formation of RuH3(NH2)(PF3)3 from RuH2(PF3)3 and NH3 by gas-phase oxidative addition by ωB97X-D3(BJ) (remark: a species has a lower, rearranged form; a species is a high-lying triplet, not what would really form) → q_Hirshfeld(Ru) in the product 0.03 e
formation of RuH(GeH3)(tmm)(CO)2 from Ru(tmm)(CO)2 and GeH4 via gas-phase oxidative addition, tmm: trimethylenemethane by ωB97X-D3(BJ) (remark: a species has a lower, rearranged form; the bond is only partly broken in the product) → q_Hirshfeld(Ru) in the product 0.27 e
gas-phase reaction Ru(tmm)(CO)2 + C6H5OH → RuH(OC6H5)(tmm)(CO)2, second reactant: a molecular model of a phenolic hydroxyl; surface modeled: an oxidised carbon mask, or a resist; tmm: trimethylenemethane by ωB97X-D3(BJ) (remark: a species has a lower, rearranged form; a species is a high-lying triplet, not what would really form) → q_Hirshfeld(Ru) in the product 0.34 e